BGa2InSb4 [Pm, monoclinic], +2% biaxial strain in the (001) plane; WC; theoretical electronic band gap: 0.00 eV
RhW4 [R-3m, rhombohedral]; DFT (PBEsol); basal-plane ρλ: 7.974 10⁻¹⁶ Ω m²; ρλ along the c-axis: 6.757 10⁻¹⁶ Ω m²; Poisson's ratio (Voigt–Reuss–Hill average): 0.341; longitudinal wave velocity of the polycrystalline aggregate: 4.998 km/s; transverse wave speed cT in a polycrystalline solid: 2.457 km/s; θD^el: 330.1 K
Li2GeTe3 [Imm2]; MS-B86bl; theoretical Eg (direct): 0.262 eV
Cd3Te4Zn [R3m, rhombohedral]; DFT (r2SCAN); lowest zone-centre optic mode frequency (negative when imaginary): 24.73 cm^-1
GeO4Si [Cmmm, orthorhombic]; DFT (r2SCAN); crystallographic density Dx: 5.332 g/cm³; mean NN distance: 1.804 Å; lattice parameter along the a axis: 6.047 Å; cell length b: 6.112 Å; cell length c: 2.776 Å; mean distance between the germanium site and the 6 closest atoms: 1.876 Å
BaGa3Pt [I4mm, tetragonal]; DFT (PBEsol); ΔEf: -0.66 eV/atom
Ba3InN3 [P63/m], on the lattice of Ba3GaN3; DFT (PBEsol); theoretical Eg (direct): 0.438 eV
CuLuOS [P4/nmm, tetragonal], at 5 GPa; TASK; theoretical Eg (direct): 2.704 eV
Cd2MgSTe2 [I-4m2, tetragonal]; PET-OMAD-S (machine-learned potential) (remark: without LO-TO splitting); highest phonon wavenumber at q = 0 (without LO–TO splitting): 280 cm^-1
CsErS2 [R-3m, rhombohedral]; LDA (VWN); magnetization M: 0.75 μB/atom
Br3IPt2 [P1, triclinic]; MGGAC (remark: doubtful); hole effective mass (harmonic mean over directions): 2.786 m_e
LuO8ScV2 [I-4m2, tetragonal]; HISS; longitudinal wave velocity of the polycrystalline aggregate: 6.842 km/s; transverse wave speed cT in a polycrystalline solid: 3.399 km/s; θD^el: 494.7 K